First-principles data

Compound & Space group & Case & Functional & Remark & Result \\
\hline
MgO & Fm-3m & Ga on Mg's site next to Sc on Mg's site, in its lowest form at each charge & DD-r2SCAN & the supercell may bias an open shell's anisotropy; not checked against measurements & slope of the formation energy with tensile biaxial strain in the (001) plane (charge -1, Fermi level at the valence band top, minimum over orientations) -311 meV/%; slope of the formation energy with tensile biaxial strain in the (001) plane (charge -1, Fermi level at the valence band top, maximum over orientations) -277 meV/%; slope of the formation energy with tensile strain under uniaxial stress along [110] (charge -1, Fermi level at the valence band top, minimum over orientations) -179 meV/%; slope of the formation energy with tensile strain under uniaxial stress along [110] (charge -1, Fermi level at the valence band top, maximum over orientations) -82 meV/% \\
m-hafnium oxide & - & Sc$_{Hf}$-Cu$_{i}$ pair, most stable geometry for each charge state & DD-r2SCAN & the supercell may bias an open shell's anisotropy; not checked against measurements & slope of the formation energy with tensile biaxial strain in the (001) plane (charge +1, Fermi level at the valence band top) -102 meV/%; slope of the formation energy with tensile strain under uniaxial stress along [100] (charge +1, Fermi level at the valence band top) -53 meV/% \\
α-Al2O3 & R-3c & C on O's site next to Zn on Al's site, in its lowest form at each charge & r²SCAN & the supercell may bias an open shell's anisotropy; not checked against measurements & slope of the formation energy with tensile biaxial strain in the (001) plane (charge -1, Fermi level at the valence band top) -328 meV/%; slope of the formation energy with tensile strain under uniaxial stress along [100] (charge -1, Fermi level at the valence band top, minimum over orientations) -158 meV/%; slope of the formation energy with tensile strain under uniaxial stress along [100] (charge -1, Fermi level at the valence band top, maximum over orientations) -84 meV/% \\
monoclinic gallium oxide & - & N$_{O}$-Sn$_{Ga}$ pair, most stable geometry for each charge state & HSE & the supercell may bias an open shell's anisotropy; not checked against measurements & slope of the formation energy with tensile biaxial strain in the (001) plane (charge +1, Fermi level at the valence band top) -170 meV/%; slope of the formation energy with tensile strain under uniaxial stress along [100] (charge +1, Fermi level at the valence band top) -37 meV/% \\